Computed values

amorphous SiO2 with 4.1 OH/nm², reaction O-H* + Ru(cymene)(chd) → O-Ru(chd)(cymene·H)* (Ru(cymene)(chd) = (1,3-cyclohexadiene)(p-cymene)ruthenium) at a full inhibitor layer of acetic acid (bound by AcOH + OH* → C2H3O2* + H2O; 3.4 per nm²), less one molecule per cell,, A = 1.45 nm² per cell
functional: r2SCAN+rVV10
remark: not checked against measurements; an unconfirmed saddle; one patch of a glass that a learned potential made; the slab has a lower form
ETS relative to the separated reactants: 1.11 eV
energy barrier with respect to the adsorbed state: 2.04 eV
ETS(inhibited) − ETS(uninhibited), each at its best site: 0.83 eV